When the surface reaction Mo(cyclo[CCHCHCHCHCH])(ads) → Mo(ads) + cyclo[CCHCHCHCHCH](ads) on Mo3Si(110) (Si termination) is calculated with harmonic transition-state theory on RPBE//rev-vdW-DF2 (remark: no saddle was found on the path), the log10 of the forward rate constant in s⁻¹ (200 °C) is -1.6, the log10 of the forward rate constant in s⁻¹ (300 °C) is 1.2, the log10 of the forward rate constant in s⁻¹ (400 °C) is 3.2 and the log10 of the backward rate constant in s⁻¹ (300 °C, per site at unit coverages) is 13.1.
We ran rev-vdW-DF2 on HCHO adsorbed on bare cubic TaN(100), distorted (coverage 0.65 per nm², intact) (remark: the thin slab distorts; the surface is metastable, as it has a lower form) and found that its shortest bond from adsorbate O to surface Ta is 1.92 Å.
We ran r2SCAN-D4//PBE0-D3(BJ) on the gas-phase reaction SnH3(NiPr2) → SnH2 + HNiPr2 (remark: not checked against measurements) and found that its reaction enthalpy at 298 K is 63.3 kJ/mol.
We ran rev-vdW-DF2 with HSE06 band edges on Mn_i in InP (indium monophosphide) (chemical potentials referenced to the elemental phases) (remark: a lower state may be missing; not checked against measurements) and found that its formation energy with Fermi level in mid gap is 1.24 eV and its most stable charge with Fermi level in mid gap is 2 e.
We ran HSE06+rVV10 on r2SCAN+rVV10 geometries on one Co atom on free-standing pristine monolayer 1H-MoSe2 (remark: the same calculation in r2SCAN+rVV10 missed its lab check) and found that its binding energy (at its deepest site, against the free atom, positive if bound) is 1.12 eV and its energy relative to the free atom (at the transition state for passing through) is -0.50 eV.
We ran transition-state theory on r2SCAN+rVV10 (no better than guessing on published processes) on the initial uptake of MoCl5 after the inhibitor (dimethylamino)trimethylsilane (100 Pa; a full layer wherever it stays) on bare Mo(110) surface relative to amorphous TiO2 with 4.1 OH nm⁻² (precursor gas at 10 Pa) (remark: this method missed its lab check on sticking probabilities; first steps on ideal surfaces, not a film's selectivity; one patch of a glass that a learned potential made; the limits are for a further step that takes 1 s or no time; this approach missed its lab check on selectivity; uptake on Mo(110) may be too high; uptake on TiO2 may be too high) and found that its lower limit of log10 of the uptake rate on Mo(110) over that on TiO2 (250 °C) is 6.9, its lower limit of log10 of the uptake rate on Mo(110) over that on TiO2 (400 °C) is 6.6, its lower limit of log10 of the uptake rate on Mo(110) over that on TiO2 (550 °C) is 6.3, its upper limit of log10 of the uptake rate on Mo(110) over that on TiO2 (250 °C) is 9.1, its upper limit of log10 of the uptake rate on Mo(110) over that on TiO2 (400 °C) is 8.2 and its upper limit of log10 of the uptake rate on Mo(110) over that on TiO2 (550 °C) is 7.6.
When an ordered monolayer of the phosphonic acid C6H6F9O3P (R-PO(OH)2 → RPO3H* + ½ H2, R = 1H,1H,2H,2H-perfluorohexyl) on Mo(110) (clean surface) (2.38 molecules per square nanometre, with 1 in the computational cell) is calculated with optB88-vdW on rev-vdW-DF2 geometries (remark: not checked against measurements), the reaction energy per molecule (from the uncoated surface and the gas, negative if favourable) is -3.46 eV.
We ran r2SCAN on r2SCAN+rVV10 geometries on a C atom (bonded to 3 H and C; C-C 1.50 Å) of intact adsorbed acetylacetone (enol) on adsorbate-free Rh (111) facet (at a coverage of 1.01/nm²) and found that its Bader charge of C (ground state) is 0.00 e, its Bader charge of C (with the core hole, counting its charge) is -1.14 e and its adsorbate's gain of Bader electrons with the core hole (which overstates the charge transfer) is 0.56.
We ran PBE0-D3(BJ)//ωB97X-D3(BJ) on the gas-phase dissociative electron attachment e⁻ + Ir(C5Me5)(C2H4)2 → Ir(C5Me5)(C2H4)⁻ + C2H4 (remark: not checked against measurements) and found that its thermochemical threshold energy at 0 K is 1.56 eV.
When V_O near the a-HfO2/a-Al2O3 interface (1.9 Å into the amorphous HfO2 from interface 1, total charge +1, reaction: H in the O vacancy → the vacancy + H on a nearby anion) is calculated with r²SCAN (remark: one path at one site in one model; only H's modes are counted; not checked against measurements), the zero-point correction to the forward barrier (with hydrogen) is 0.000 eV, the zero-point correction to the forward barrier (with deuterium) is 0.000 eV, the zero-point correction to the reverse barrier (with hydrogen) is -0.123 eV, the zero-point correction to the reverse barrier (with deuterium) is -0.087 eV, the zero-point correction to the reaction energy (with hydrogen) is 0.123 eV and the zero-point correction to the reaction energy (with deuterium) is 0.087 eV.
We ran RPBE on rescaled rev-vdW-DF2 geometries on outward diffusion of H at the ferromagnetic Ni(111) surface (H coverage 2.1 nm⁻², lowest-energy subsurface site (depth ≤ 2.15 Å) → lowest-energy adsorption site) and found that its overall barrier (without zero-point energy) is 0.09 eV.
When a Ga atom (bonded to 4 O; 3.51 Å from the defect) at interstitial H (charge -1; as H on metal; nearest metals Zn at 1.6 Å, Zn at 1.7 Å, Zn at 2.9 Å, Ga at 3.0 Å and Zn at 3.2 Å) in gallium zinc oxide (amorphous, 1 Ga per 2 Zn) is calculated with r²SCAN (remark: such values missed their lab check; a learned potential made the glass; usually not the lowest form at this charge), the quadrupole coupling C_Q of ⁷¹Ga is 16.9 MHz and the field-gradient asymmetry η is 0.55.
When an antiparallel bilayer of HfSe2 on GaSe sliding from AbbA BaC to AbbA CbA stacking (sites lettered from the bottom, anions in capitals, strained to a common lattice) is calculated with rev-vdW-DF2 (remark: not checked against measurements; sensitive to the choice of valence shells), the interlayer binding energy (in AbbA CbA stacking) is 17.91 meV/Å², the sliding barrier (out of AbbA CbA stacking) is 24.92 meV per unit cell, the sliding barrier per area (out of AbbA CbA stacking) is 2.037 meV/Å², the sliding barrier (out of AbbA BaC stacking) is 6.77 meV per unit cell and the peak interlayer shear stress (out of AbbA CbA stacking) is 413 MPa.
When the reaction chd* → cyclo[CH2CHCHCHCHCH]* + H* on Al-terminated Al3Ti(110) (chd: 1,3-cyclohexadiene) is calculated with optB88-vdW//rev-vdW-DF2 (remark: not checked against measurements), the reaction energy (each species adsorbed separately) is 0.13 eV.
When zincblende Ga0.75Sc0.25N with 12.5% B cation substitution (fully relaxed, single Ga30Sc12B6N48 SQS) is calculated with r2SCAN+rVV10, the effective coordination number of N is 3.1 and the mean bond length of N is 1.840 Å.
We ran r2SCAN+rVV10 on a slab model of the orthorhombic Pca21 HfO2 (010) surface (free-standing, 6 cation layers) (polar c axis, 1 O replaced with Cl (2 Cl per O) on each face of a 26 Å² surface cell) (remark: not checked against measurements) and found that its spacing between cation layers 1 and 2 (counted from the surface, mean of both faces) is 2.316 Å, its spacing between cation layers 2 and 3 (counted from the surface, mean of both faces) is 2.691 Å and its spacing between cation layers 3 and 4 (counted from the surface, mean of both faces) is 2.325 Å.
When Vac_Si–B_Si in zinc-blende Si0.5Ge0.5 [F-43m, cubic] (an ordered alloy, charge 0, spin 1/2, about Cs symmetry, nucleus: Ge with 3 Si at 2.40 to 2.41 Å, with the most spin) is calculated with HSE06 (remark: the isotropic part lacks core polarization), the isotropic ⁷³Ge hyperfine coupling a is -174 MHz and the axial ⁷³Ge hyperfine coupling b (A∥ = a + 2b) is -19.5 MHz.
When the aqueous equilibrium [Y(H2O)8]³⁺ + NO3⁻ ⇌ [Y(NO3)(H2O)7]²⁺ + H2O (ligand, in any protonation state: nitrate) is calculated with PBE0-D3(BJ)/SMD//B3LYP-D4 with 12 explicit outer waters (remark: the same calculation in ωB97M-V/SMD missed its lab check; the method's mean absolute error on like measurements is 2.2 log units), the log10 of the binding constant at 25 °C is 3.8.
We ran r2SCAN+rVV10 on Mg+Ti co-substituted GaN in the zinc blende structure (cation site fractions: Mg 16.7%, Ti 16.7%) (fully relaxed, single Ga32Mg8Ti8N48 SQS) and found that its effective coordination number of N is 3.9 and its mean bond length of N is 1.958 Å.
When an O atom (bonded to 3 In at 2.10 to 2.17 Å) in amorphous In-Ga-Zn oxide (In:Ga:Zn = 5:1:6) (defect-free, quenched sample 4) is calculated with r2SCAN with semicore states (remark: such values missed their lab check; a learned potential made the glass), the quadrupole coupling C_Q of ¹⁷O is 3.47 MHz.
We ran LAK on r2SCAN geometries on an O atom (bonded to 3 In and 1 Zn; 3.65 Å from the defect) at interstitial H (charge +1; as a hydroxyl; nearest metals In at 2.6 Å, In at 2.7 Å, Zn at 2.9 Å, In at 2.9 Å and In at 3.1 Å) in amorphous indium gallium zinc oxide with an atomic ratio of In:Ga:Zn = 3:1:1 (remark: such values missed their lab check; a learned potential made the glass) and found that its quadrupole coupling C_Q of ¹⁷O is -2.71 MHz.
We ran r2SCAN+rVV10 on ferroelectric t-PbTiO3(001) (P4mm) between (001)-oriented platinum plates with no voltage across them (17 cation planes thick, ending in PbO, fcc Pt strained to fit the film, abrupt single-domain model, with La in place of all the outermost cations at its top interface, polarized toward the top interface, planes counted from the interface that the polarization points away from) (remark: not checked against measurements) and found that its mean cation Bader charge in cation plane 7 is 1.44 e, its mean cation Bader charge in cation plane 8 is 2.31 e, its mean cation Bader charge in cation plane 9 is 1.44 e, its mean cation Bader charge in cation plane 10 is 2.31 e, its mean cation Bader charge in cation plane 11 is 1.44 e and its mean cation Bader charge in cation plane 12 is 2.31 e.
We ran rev-vdW-DF2//r2SCAN+rVV10 on the reaction O-H* + Ru(EtCp)2 → O-Ru(EtCp)* + EtCpH (Ru(EtCp)2 = bis(ethylcyclopentadienyl)ruthenium) at a full inhibitor layer of acetylacetone (enol) (bound by Hacac + OH* → C5H7O2* + H2O; 2.8 per nm²) on OH-covered wurtzite CoO(0001) (5.7 bridging OH/nm²) as a model for the native oxide on Co (supercell area of 1.40 nm²) (remark: not checked against measurements; a higher saddle may lie on the way; an unconfirmed saddle; other bonds change too; this method nearly closes the oxide's gap) and found that its transition-state energy (relative to the separated reactants) is 3.30 eV, its activation barrier (from the adsorbed state) is 3.99 eV and its shift of the transition-state energy by the inhibitor (inhibited less uninhibited surface, each at its best site) is 2.27 eV.
We ran HSE06 on interstitial O near the a-SiO2/a-InGaZnO4 interface (6.2 Å inside amorphous InGaZnO4 from interface 2, coordinated by 1 In, 1 O and 1 Zn in the +2 charge state and by 2 Ga, 1 In and 1 Zn in the -2 state) (remark: one site in one model) and found that its net spin moment (charge state +1) is 1 μB, its length of the O atom's shortest bond, to O (charge state +1) is 1.303 Å, its intrinsic atomic orbital (IAO) charge of the O atom (charge state +1) is -0.35 e and its largest Hirshfeld spin of one atom, on O (charge state +1) is 0.49 μB.